{"formula": "monoclinic CSiO4", "sg": "P21", "case": "neutral vacancy on the oxygen sublattice (V_O) (site 2 of 4), calculated in a cell of 24 atoms", "xc": "DFT (r2SCAN)", "average nearest-neighbor outward relaxation at the defect site [angstrom]": -0.301, "displacement d_max of the most displaced host atom [angstrom]": 0.514}